Computed values

Sr5Zn6 (space group Cmmm), neutral Zn vacancy (site 2 of 3), 33-atom cell, Sr-rich by HSE06 (remark: doubtful: it includes the strain energy of another functional's geometry) => defect formation enthalpy ΔHf 0.33 eV
La6CaTe8 (space group I4/mmm), neutral point defect Ca(La), simulation box of 30 atoms by PBEsol (remark: doubtful) => D(E) averaged from about 0.4 eV below to about 0.4 eV above EF 0.436 states/eV per atom
Zn4ScCa (space group F-43m), point defect Zr(Sc), substituted fraction x = 1/4 by PBEsol => substitution energy E_sub 0.52 eV
Hg2SiS4 (1 0 1) (space group I-42m), film 10.1 angstroms in thickness by HSE06 => ionisation energy 6.85 eV
Sc5RbTe2Se6 (space group Cm) by LDA => electron band mass 0.86 mₑ
TaTi2C2N (10-10) (space group P-3m1), film 8.0 angstroms in thickness by r²SCAN => surface energy 3.59 J/m2
HfFe2PbO6 (0 1 0) (space group Pmn21), film 11.1 angstroms in thickness by PBEsol+DMFT (remark: not the ground state) => largest paramagnetic-state d-shell local moment at long times 4.717 Bohr magnetons, largest unscreened (instantaneous) d-shell local moment 4.743 Bohr magnetons
Rh4Ti3HfSi4 (space group Pm) by r²SCAN => cell volume per atom 14.7 A^3/atom
Zn3Ag4Zr2 (0 0 1) (space group Fmmm), film 6.7 angstroms in thickness by r²SCAN => average distance from each atom to its closest neighbor 2.720 Å, slab thickness between the outermost nuclei 4.649 Å, shortest interatomic distance d_min 2.506 Å
ZrMo3S6Te2 (space group P3m1), neutral Mo vacancy (site 3 of 3), 36-atom cell by MS-PBEl => D(E) averaged from about 0.4 eV below to about 0.4 eV above EF 0.359 states/eV per atom
Mo3VTa2 (space group P4/mmm) by HSE06 => calculated energy band gap 0.00 eV
AuPd2 (space group I4/mmm), neutral point defect Au(Pd), simulation box of 27 atoms by r2SCAN+SOC => D(E) averaged from about 0.4 eV below to about 0.4 eV above EF 1.048 states/eV per atom